First-principles data

r2SCAN meta-GGA predicts that A15 V3Si (Pm-3n, #223) (under biaxial strain of +1% in the (111) plane) has a frequency of the lowest Γ-point optical mode (negative values denote imaginary frequencies) of 116.1 cm^-1.

PW91 predicts that cubic PdNiSi (F-43m, #216) has an E_f of -0.44 eV/atom.

r2SCAN meta-GGA predicts that orthorhombic FeSe (Cmme, #67) has a mean density of states in a window of roughly ±0.4 eV centred on E_F of 0.381 states/eV per atom and a highest spin magnetic moment among all atomic sites of 2.673 μ_B.

DFT (PBEsol) gives orthorhombic Ru3CoNb2Ti2 (Fmmm, #69) (under biaxial strain of -1.5% in the (100) plane) (remark: doubtful) a mean density of states in a window of roughly ±0.2 eV centred on E_F of 1.117 states/eV per atom, a strain energy E_s of 4.506 meV/atom and a mean in-plane stress σ_∥ (positive = tensile) of -2.827 GPa.

rVV10 predicts that monoclinic MoWTe4 (Pm, #6) (shear strain of +3% between the [010] and [001] directions) has a ⟨d_NN⟩ of 2.781 Å, a shortest Mo nearest-neighbour distance of 2.738 Å and a maximum first-shell Mo–neighbour separation r_max of 2.908 Å.

DFT (PBE) predicts that orthorhombic VTaTi2O8 (Cmm2, #35) (remark: doubtful: it includes the strain energy of another functional's geometry) has an E_f of -2.80 eV/atom.

MACE-MPA-0 (machine-learned potential) predicts that trigonal TiCaO2Se (P3m1, #156) has a Hill-averaged shear modulus G_H of 39.46 GPa, a Young's modulus (Voigt–Reuss–Hill average) of 104.9 GPa, an elastic tensor component C11 of 132.9 GPa, an elastic tensor component C12 of 90.48 GPa, an elastic tensor component C13 of 73.43 GPa and an elastic tensor component C33 of 186.4 GPa.

In experiments on unstrained CuBr (F-43m), the electronic permittivity is 4.08 (square of refractive index) and the refractive index is 2.117 (at 589.3 nm). PBE+D3(BJ) predicts that CuBr-IV (under biaxial strain of +2.25% in the (001) plane) (remark: doubtful: the cell may not be fully relaxed) has a frequency of the lowest Γ-point optical mode (negative values denote imaginary frequencies) of 45.49 cm^-1, an average electronic part of the relative permittivity of 5.576 and a directionally averaged long-wavelength refractive index of 2.361.